compound	space group	case	functional	remark	bulk modulus B0 [GPa]
tetragonal Co2ZrSi2	No. 139	-	HSE	-	206
triclinic AlAu3O6	No. 2	-	MACE-MPA-0+D3(BJ) (machine-learned potential)	-	117
cubic NbCo2Ag	No. 221	-	PET-OMat-S (machine-learned potential)	-	154
tetragonal HfTiS4	No. 82	-	PET-MAD-S 1.6+D3(BJ) (machine-learned potential)	-	16
Ti2V2Si4As3P	I4mm	-	GGA-PBEsol	-	153
ReCo3	P63/mmc	-	r²SCAN	doubtful	283
tetragonal Sr2Y2O5	No. 123	-	CHGNet 0.3.0 (machine-learned potential)	-	100
trigonal Lu3TiSn2N2	No. 156	-	PET-OMat-S (machine-learned potential)	-	105
cubic Ba2AsTaO6	No. 225	-	GGA-PBEsol	-	153
CdMg2SSe2	Imm2	-	MACE-MPA-0 (machine-learned potential)	-	48
rhombohedral Ga6BP6Sb	No. 160	-	PET-OMat-S (machine-learned potential)	-	73
La4SbP2Te	P2/m	on the lattice of La4SbP2Se	r²SCAN	-	79